crystal, case, functional, remark, "overall barrier (largest rise from any state to a later one, desorption included) [eV]"
hydroxylated α-Al2O3(0001) surface (15.3 bridging OH nm⁻²), "reaction O-H* + (O)2MoF4* → (O)3MoF3* + HF (later ligand exchange; following O-H* + MoF6 → O-MoF5* + HF and then O-H* + O-MoF5* → (O)2MoF4* + HF; the grafted Mo is bonded to two O and one OH of the surface), 1.37 nm² surface cell", ωB97M-V//r2SCAN+rVV10, "r2SCAN+rVV10 missed its lab check on barriers; the path ends above the lowest product, and the step's own rise may be far lower", 0.94